Simulation summary

## zinc blende ZnO with Be on 33.3% of the cation sites, stress-free, one quasi-random Zn32Be16O48 cell
r²SCAN results
remark: not checked against measurements
relative energy (wurtzite phase = 0): 3.4 meV per formula unit

## decomposition of adsorbed CHNH2 to adsorbed NH2 and adsorbed CH on the Cu(111) surface
harmonic transition-state theory on r²SCAN+rVV10//rev-vdW-DF2 results
remark: the same calculation in rev-vdW-DF2 missed its lab check on barriers
log10(k1/s⁻¹), forward step, T = 200 °C: -0.1
log10(k1/s⁻¹), forward step, T = 300 °C: 2.0
log10(k1/s⁻¹), forward step, T = 400 °C: 3.5
log10 kb (s⁻¹ per site, unit coverages) at 300 °C: 4.2

## cyclo[C(CCH)CCHCHCHCH] adsorbed on Mo(110) precovered with 10.7 O per nm², 1.12 nm² cell
r²SCAN+rVV10//rev-vdW-DF2 results
remark: the same calculation in rev-vdW-DF2 missed its lab check on clean surfaces; the layer rearranges into a higher form than its reference, and a lower one may exist; the layer has a lower arrangement that the search missed
formation energy with CH4(g) and H2(g) as reference states: 9.16 eV
shift in adsorption energy vs. the clean surface (positive if weaker): 2.00 eV

## densified vitreous SiO2, one N2 molecule, at one cell's lowest site, centred 2.56 Å from the nearest atom of the undisturbed glass, closest contact N to O 2.74 Å
r²SCAN on r²SCAN+rVV10 geometries results
remark: not checked against measurements; the glass is a bond-switching model
E_sol (vs. free gas, < 0 if bound): 0.27 eV

## Ga2O3 (amorphous), Ga atom (bonded to 5 O and 1 H; to 5 O without the defect; 2.06 Å from the defect) at interstitial H (charge -1; as H on metal; nearest metals Ga at 1.6 Å, Ga at 2.1 Å, Ga at 2.8 Å, Ga at 2.8 Å and Ga at 3.5 Å)
HSE06 on r²SCAN geometries results
remark: such values missed their lab check; a learned potential made the glass; usually not the lowest form at this charge
⁷¹Ga quadrupolar coupling constant C_Q: 10.1 MHz

## GaN:Se (P6_3mc, N_Se = 6.1×10²⁰ cm⁻³, substitutional on 1.39% of the N sublattice), periodic array of neutral dopants, at the undoped r2SCAN lattice
r²SCAN results
remark: the same calculation in HSE06 missed its lab check
SOC-induced change in the optical effective mass (undoped host, rigid-band approximation, same electron concentration): 0.0 %

## gas-phase reaction TaHCl4 → TaCl3 + HCl
transition-state theory on CCSD(T)//PBE0-D3(BJ) results
remark: not checked against measurements
base-10 logarithm of the high-pressure limiting rate constant (in s⁻¹) at 200 °C: -12.3
base-10 logarithm of the high-pressure limiting rate constant (in s⁻¹) at 300 °C: -7.8
base-10 logarithm of the high-pressure limiting rate constant (in s⁻¹) at 400 °C: -4.6

## neutral H atom interacting with a neutral Os atom in vacuum, lowest electronic state found, relative to the separate atoms
scalar-relativistic LDA results
remark: not checked against measurements; lacks spin-orbit coupling, which matters here
pair interaction energy at an interatomic distance of 1 Å: 5.315 eV
pair interaction energy at an interatomic distance of 1.1 Å: 1.373 eV
pair interaction energy at an interatomic distance of 1.2 Å: -1.017 eV
pair interaction energy at an interatomic distance of 1.3 Å: -2.411 eV